Computed values

Cs4ClI3 (space group Cmmm), neutral I interstitial, 32-atom cell by DFT (LDA) (remark: doubtful: the cell, or its vacuum, may be too small for this result) => calculated largest energy gap near the Fermi level 2.590 eV, calculated occupied-unoccupied gap 0.000 eV